First-principles data

- V2CrFe (C2): RPA@PBEsol (remark: doubtful: it includes the strain energy of another functional's geometry) energy of mixing from VCr and VFe in the Imma structure 6.372 meV/atom